First-principles data

ordered WTe₀.₇₅S₁.₂₅ (space group No. 6) / r2SCAN+rVV10 / D(E) averaged from about 0.4 eV below to about 0.4 eV above E_F 0.222 states/eV per atom
Sn₃TaS₈ (space group No. 10), phosphorus atom occupying a sulfur lattice site (site 1 of 4), 1/16 substitution / HSE06+D3(BJ) / substitution energy E_sub 2.4 eV
Ca2MgCoS4 (space group Pmm2) / r²SCAN / D(E) averaged from about 0.4 eV below to about 0.4 eV above E_F 0.239 states/eV per atom / spin polarization near E_F -52.25 % / maximum local spin moment 2.061 μ_B
Y4HfN5 (space group I4/m), (110) surface, 10.7 Å film / GGA-PBEsol / surface energy 1.8 J m-2